crystal	symmetry	system	functional	remark	result
(010)-oriented TiVS3 surface	P2_1/m	9.7 Å film	MACE-MPA-0 (machine-learned potential)	-	γ_surf 0.7 J/m2
Zr3TiO8	Fmm2	Y substituting for Zr (4-fold site), 1 in 6	SevenNet-l3i5 (machine-learned potential)	-	substitution energy E_sub 1.7 eV
Ti2Cu	Fmmm	-	PBEsol+DMFT	-	maximum PM-phase persistent d-shell moment 0.091 μB; maximum instantaneous local moment of a d shell 1.673 μB; m*/m_band 1.128
ThRhSb	F-43m	-	HSE06	-	theoretical smallest valence-to-conduction band gap at the same k-point 1.692 eV
Tl2TeCl4Br2	I4/m	-	PET-OMat-S (machine-learned potential)	-	highest zone-center phonon frequency of the computed cell 257.2 cm-1
CaRhGe2	C2/m	-	HSE06	-	electronic density of states near the Fermi level (within about 0.4 eV) 0.393 states/eV per atom
YCo2Ga2	Cmme	point defect Zr_Y, 1 in 6	r2SCAN	-	cell length a 5.723 Å; unit-cell edge length b 5.732 Å; lattice parameter c 9.493 Å; mean dopant–neighbour distance over the 16 closest atoms 3.079 Å; ΔV_atom/V_atom -1.309 %
ZrFeNi4	F-43m	-	PET-OMat-S (machine-learned potential)	-	average volume per atom 13 Å^3/atom
RhAg2In	P4/mmm	neutral point defect V_Ag, 32-atom cell	r2SCAN	-	mean outward relaxation of the nearest neighbours around the defect -0.049 Å; greatest distance moved by any host atom 0.126 Å
VMoCu10	C2/m	-	optPBE-vdW	doubtful	net magnetization 0.1 μ_B/atom
MnPt4Ni5	P4/m	(110) surface, 8.4 Å film	r2SCAN	-	theoretical energy gap 0.0 eV
Mg3Au2Ge4	C2/m	-	HSE06	-	theoretical energy gap 0.0 eV